r²SCAN+rVV10 predicts that I-adsorbed Al(110) (θ = 13.3 I/nm², initially adsorbate-free surface) (0.90 nm² cell) (remark: a rebuilt layer, which a real surface needn't reach; from a provisional projection) has an average ICOHP of the intact Al–Al back bonds before surface modification, for a lifted surface Al that binds 3 added I of -2.68 eV and an ICOHP averaged over the remaining back bonds to Al after the modification step, for a lifted surface Al bonded to 3 of the added I atoms of -4.67 eV.